First-principles data

## reaction chd* → cyclo[CH2CHCHCHCHCH]* + H* on Ru(0001) precovered with 1.3 hfac per nm², 1.59 nm² cell, chd: 1,3-cyclohexadiene, hfac: hexafluoroacetylacetonate
RPBE//rev-vdW-DF2 results
remark: the clean surface's cell may differ in width
change in transition-state energy from the clean surface, with both energies relative to the gas: -0.09 eV

## elementary step AlH(CH3)2* → Al(CH3)2* + H* on the Cp-precovered (3.1 per nm²) Al-terminated RuAl(100) surface, 1.61 nm² of surface per periodic cell
RPBE//rev-vdW-DF2 results
remark: it binds differently on the clean surface; the clean surface's cell may differ in width
change in transition-state energy from the clean surface, with both energies relative to the gas: 1.30 eV

## reaction Si2Cl6* → 2 SiCl3* on Si-terminated NbSi2(10-12) precovered with 5.2 I per nm², 1.53 nm² of surface per periodic cell
rev-vdW-DF2 results
remark: this method missed its lab check on clean surfaces' barriers; the clean surface's value is doubtful; only an estimate, as no saddle converged; it binds differently on the clean surface
change in transition-state energy from the clean surface, with both energies relative to the gas: 1.35 eV

## Ir(Me-amd)(CO)2* -> Ir(CH3NC(CH3)NCH2)(CO)2* + H* on Ir(111) with 6.2×10¹⁴ CN cm⁻² preadsorbed, 1.61 nm² cell, Me-amd: N,N'-dimethylacetamidinate
rev-vdW-DF2 results
remark: this method missed its lab check on clean surfaces' barriers; the layer rearranges into a higher form than its reference, and a lower one may exist; the search may have missed a lower arrangement of the layer; it binds differently on the clean surface; the clean surface's cell may differ in width; the top lies below the separated reactants or products
change in transition-state energy from the clean surface, with both energies relative to the gas: 0.08 eV

## TaSi2(10-12) surface reaction SiH3CH3* → SiH2CH3* + H* (Si-terminated slab, 11.8 at./nm² of preadsorbed Si), 1.53 nm² of surface per periodic cell
rev-vdW-DF2 results
remark: this method missed its lab check on clean surfaces' barriers; it binds differently on the clean surface
change in transition-state energy from the clean surface, with both energies relative to the gas: 0.94 eV

## reaction Si3H8* → SiH3SiHSiH3* + H* on Si-terminated IrSi(011) (axes b < a < c) precovered with 4.4 PF3 per nm², 1.57 nm² of surface per periodic cell
r²SCAN+rVV10//rev-vdW-DF2 results
remark: the same calculation in rev-vdW-DF2 missed its lab check on clean surfaces' barriers; it binds differently on the clean surface; the clean surface's value is doubtful
change in transition-state energy from the clean surface, with both energies relative to the gas: 1.21 eV

## CH3OH* → CH3* + OH* on rhodium(111) with a preadsorbed acac layer of 1.3 acac per nm², 1.57 nm² cell, acac: acetylacetonate
rev-vdW-DF2 results
remark: this method missed its lab check on clean surfaces' barriers; the clean surface's cell may differ in width
change in transition-state energy from the clean surface, with both energies relative to the gas: -0.07 eV

## elementary step CH3CH2I* → CH2CH2I* + H* on CH2CHCHCH2-covered Mo(110) with 1.8 preadsorbed CH2CHCHCH2 per nm², 1.12 nm² of surface per periodic cell
r²SCAN+rVV10//rev-vdW-DF2 results
remark: the same calculation in rev-vdW-DF2 missed its lab check on clean surfaces' barriers; the layer has a lower arrangement that the search missed; the clean surface's value is doubtful; the saddle is mainly another motion than the bond's breaking; further bonds break past the saddle
change in transition-state energy from the clean surface, with both energies relative to the gas: 0.23 eV

## SiH3N(CH3)2* dissociation to N(CH3)2* and SiH3* on the Si-terminated Mo3Si(110) surface at a precoverage of 5.9 I nm⁻², 1.35 nm² of surface per periodic cell
RPBE//rev-vdW-DF2 results
remark: the layer rearranges into a higher form than its reference, and a lower one may exist; it binds differently on the clean surface
change in transition-state energy from the clean surface, with both energies relative to the gas: 3.24 eV

## the reaction SiH3Cl* → SiH3* + Cl* on Si-terminated C54-TiSi2(111) precovered with 1.7 C6H6 per nm², 1.82 nm² cell
RPBE//rev-vdW-DF2 results
remark: only an estimate, as no saddle converged; the clean surface's value is doubtful; the clean surface's cell may differ in width
change in transition-state energy from the clean surface, with both energies relative to the gas: -0.18 eV

## Si3H8(ads) → SiH3SiH2SiH2(ads) + H(ads) on Me-amd-precovered (3.2 nm⁻²) Co/Si-terminated CoSi(100), 1.56 nm² cell, Me-amd: N,N'-dimethylacetamidinate
r²SCAN+rVV10//rev-vdW-DF2 results
remark: the same calculation in rev-vdW-DF2 missed its lab check on clean surfaces' barriers; the layer has a lower arrangement that the search missed; the slab's lower magnetic state isn't used; the clean surface's cell may differ in width; the clean surface's value is doubtful
change in transition-state energy from the clean surface, with both energies relative to the gas: 3.12 eV

## reaction AlH3(N(CH3)3)* → AlH2(N(CH3)3)* + H* on Al-terminated θ-CuAl2(001) precovered with 1.1 hfac per nm², 1.83 nm² cell, hfac: hexafluoroacetylacetonate
r²SCAN+rVV10//rev-vdW-DF2 results
remark: the same calculation in rev-vdW-DF2 missed its lab check on clean surfaces' barriers; the clean surface's cell may differ in width
change in transition-state energy from the clean surface, with both energies relative to the gas: -0.53 eV